DFT results

1. BaPbN$_2$C$_2$S$_2$Cl$_2$ (Pm), -2.4% [010] uniaxial strain: GGA-PBEsol longest S–X distance (X = first-shell neighbor) 1.626 Å, avg. transverse strain ε$_T$ 1.145 %
2. CuGaSSe (Cc), pressure: 2 GPa: GGA-PBEsol longest S–X distance (X = first-shell neighbor) 2.295 Å, volumetric change -2.360 %